Task: estimate the r2SCAN+rVV10 result for Li4OsO6 in C2/m.
Answer: E_f -1.72 eV per atom

Task: estimate the r2SCAN result for orthorhombic CaLuInO4 in Imma, #74.
Answer: volume 14.6 Å³ per atom

Task: estimate the r2SCAN result for a (013) slab of orthorhombic CoNiSi in Pnma, #62.
Answer: E_ad of C using r²SCAN 2.38 eV, E_ad of O using r²SCAN -0.41 eV and r2SCAN-calculated ΔΔE_ads(C − O) 2.79 eV

Q: What does r2SCAN give for a (110) slab of tetragonal SrBeS2 in I-42d, #122?
A: The specific surface energy is 0.34 J/m^2.

Task: estimate the r2SCAN result for GaSe grown at 800 °C (anion share 0.75) with Zn at a doping level of 10^17.6 cm⁻³.
Answer: common logarithm of the number of holes per cubic centimeter 17.01 and chemical-potential supersaturation -0.342 eV

Task: estimate the r2SCAN result for hexagonal RbMgF3 (rubidium magnesium trifluoride) in P63/mmc, #194.
Answer: crystal density 3.49 g/cm3, decomposition energy ΔE_d (compound minus competing phases) 84 meV per atom and cohesive energy per atom 4.48 eV per atom

Q: What does r2SCAN+rVV10 give for a (0001) slab of hexagonal CsHf3Bi2Sb3 in P63/mmc, #194 (another cut)?
A: The specific surface energy is 0.31 J/m^2.

Task: estimate the r2SCAN result for GaP grown in a hydrogen ambient (10^−2 bar, 700 °C, anion share 0.55) with Zn at a doping level of 10^17.1 cm⁻³ and given a post-growth anneal at 500 °C.
Answer: common logarithm of the number of holes per cubic centimeter 17.07, log10 dopant solubility [cm^-3] 19.86 and chemical-potential supersaturation -1.07 eV

Task: estimate the PBE result for a (001) slab of tetragonal YMgPb in I4/mmm, #139.
Answer: electron work function 3.27 eV

Q: What does HSE06+D3 give for LiReO2F4 in P-421m?
A: The E_f is -2.24 eV per atom.

Task: estimate the r2SCAN result for monoclinic Ba4Bi2Sb2O11 in Pm, #6.
Answer: net spin moment 0.00 μB/atom

Task: estimate the PBEsol result for Re53Sn in R32.
Answer: net spin moment 0.00 μB/atom